Task: estimate the r²SCAN result for the MgHf4Zr5(101) surface (P4/mmm, No. 123) (t_film = 9.3 Å).
Answer: surface energy 1.8 J m-2

Q: What does LDA give for the TiMnIrZn(110) surface (F-43m, No. 216) (t_film = 6.3 Å) (remark: doubtful)?
A: The density of states within about 0.2 eV of the Fermi energy is 0.917 states/eV per atom, the spin polarization near E_F is -28.72 % and the largest atomic spin magnetic moment is 3.386 μB.